Calculated properties

PBEsol+DMFT gives Mn2Zr3S8 (space group C2/m) a calculated bandgap energy of 0.98 eV.

r2SCAN+rVV10 gives a substitutional Fe impurity at the Co site (Fe_Co) in Co2AlSi2 (space group P-3m1) (1 in 18) (remark: doubtful: it includes the strain energy of another functional's geometry) a substitution energy E_sub of 0.85 eV.